Simulation summary

crystal & symmetry & case & measured & method & remark & result \\
\hline
plumbic oxide & Pnma & Fe-for-Pb substitution (Fe$_\text{Pb}$), 1 of 8 replaced & - & PBEsol & - & density of states within about 0.4 eV of the Fermi level 0.150 states/eV per atom; spin polarisation near the Fermi level -57.89 %; net spin moment of the cell 2.571 μB; largest spin moment on one atom 1.830 μB \\
cubic magnesium dioxide & - & B-for-O substitution (B$_\text{O}$), 1 of 32 replaced & - & rSCAN & - & net spin moment of the cell 1 μB; largest spin moment on one atom 0.137 μB \\
Sc$_4$GeS$_2$ & P2$_1$/m & neutral Sc monovacancy (V$_\text{Sc}$) (next to 2 Ge, 3 S and 1 Sc), 28-atom host supercell & - & r2SCAN & - & mean outward shift of the defect site's first shell of neighbours 0.008 Å; largest shift of a host atom 0.241 Å \\
SrGeF & R$\bar{3}$m & (11$\bar{2}$0) surface plane, slab thickness = 6.1 Å & - & MS0 & doubtful: it includes the strain energy of another functional's geometry & surface energy 0.70 J/m2 \\
intermetallic Mg$_4$AgIn$_5$ & P4/mmm & (110) surface plane, slab thickness = 6.8 Å & - & HSE06 & doubtful: it includes the strain energy of another functional's geometry & surface energy 0.63 J/m2 \\
zirconium nickel indium antimonide (Zr$_2$Ni$_2$InSb) & I$\bar{4}$2d & - & - & r2SCAN+rVV10 & doubtful & mean electron mass 0.54 m_e \\
Ag$_5$F$_4$Br & I4/m & - & - & PET-MAD-S 1.6 (machine-learned potential) & - & energy of formation -1.04 eV/atom \\
intermetallic MnIr$_5$ & Cmmm & - & - & PBEsol & - & net moment 0.30 μB/atom \\
Ta3W2Mo2P7 & P3m1 & neutral B interstitial, 42-atom cell, from the pure elements & - & MS-PBEl & doubtful: it includes the strain energy of another functional's geometry & defect formation energy 1.95 eV \\
intermetallic FeCo$_3$Ni$_8$ & P$\bar{3}$1m & (10$\bar{1}$0) surface plane, slab thickness = 7.4 Å & - & GAM & - & density of states within about 0.2 eV of the Fermi level 1.389 states/eV per atom; spin polarisation near the Fermi level -79.40 %; largest spin moment on one atom 2.971 μB \\
Ni3Sn-type La$_3$Al & P6$_3$/mmc & (0001) surface plane, slab thickness = 5.4 Å & - & WC & doubtful: it includes the strain energy of another functional's geometry & surface energy 0.96 J/m2 \\
intermetallic Pt$_2$AgSn$_4$ & R$\bar{3}$m & - & - & r2SCAN-L & - & density of states within about 0.4 eV of the Fermi level 0.364 states/eV per atom \\
fluorite-type PtSn$_2$ & - & Fe-for-Sn substitution (Fe$_\text{Sn}$), 1 of 16 replaced & - & SevenNet-0 (machine-learned potential) & - & substitution energy 1.36 eV \\
intermetallic MgSc$_3$Pd$_{12}$ & P4/mmm & neutral Mg-on-Pd antisite (Mg$_\text{Pd}$) (site 1 of 5), 32-atom cell, chemical potentials of the pure elements & - & PET-OMat-S (machine-learned potential) & - & defect formation energy 0.03 eV \\
CuInTe2 & I-42d & As substituting for In, 1 in 8 & undoped CuInTe2 (I-42d): band gap = 0.96 eV (approximate) & GW (G0W0 from r2SCAN) & doubtful: the step to a band edge, which was taken from another method's bands, may not hold here & calculated widest gap near the Fermi level 0.572 eV; calculated gap between filled and empty levels 0.572 eV \\
titanium vanadium oxide (TiVO$_4$) & P2$_1$/m & (010) surface plane, slab thickness = 5.5 Å & - & HSE06 & - & surface energy 0.36 J/m2 \\